monoclinic ordered Cs0.5Li0.5H2N (space group #6) by PET-OMAD-S (machine-learned potential) → energy of formation -0.43 eV/atom
KIBr2 (space group P63/mmc) by MACE-MPA-0 (machine-learned potential) → energy of formation -1.12 eV/atom
monoclinic ordered Sn0.125Ge0.125Si0.75 (space group #8) by GAM → energy of formation 0.10 eV/atom
AuPSe4 (space group P-1) by HSE06+D3(BJ) → energy of formation -0.02 eV/atom
rhombohedral CdSrICl3 (space group #160) by PET-OMat-S (machine-learned potential) (remark: doubtful: it relaxed to a cell whose proportions differ from the given one's by over 8%) → energy of formation -1.69 eV/atom
orthorhombic Ga3BP3Sb (space group #38) by HSE06 → energy of formation -0.05 eV/atom
Zr2NiPb (space group P21/m) by GGA-PBEsol → energy of formation -0.29 eV/atom
Co2PdNi3As3 (space group Amm2) by SCAN (remark: doubtful: it includes the strain energy of another functional's geometry) → energy of formation -0.23 eV/atom